Formula  Case  Theory  Remark  Saddle-point energy relative to the isolated reactants [eV]  Ea from the adsorbed state [eV]
amorphous SiO2 with 4.1 OH/nm²  reaction O-H* + Mo(NtBu)2(NMe2)2 → O-Mo(NtBu)2(NMe2)* + HNMe2 (Mo(NtBu)2(NMe2)2 = bis(tert-butylimido)bis(dimethylamido)molybdenum) at a full inhibitor layer of acetic acid (bound by AcOH + OH* → C2H3O2* + H2O; 3.4 per nm²), less one molecule per cell,, 1.45 nm² supercell  r²SCAN+rVV10  not checked against measurements; an unconfirmed saddle; one patch of a glass that a learned potential made; the slab has a lower form  -0.82  0.14